Q: What does PBEsol on rescaled r2SCAN geometries give for the Mo-N pair (Mo on Ru's site and interstitial N) in Ru (P63/mmc) (96-site supercell) (remark: not checked against measurements)?
A: The binding energy E_b in the most energetically favorable arrangement identified (positive values indicate attraction) is 0.416 eV.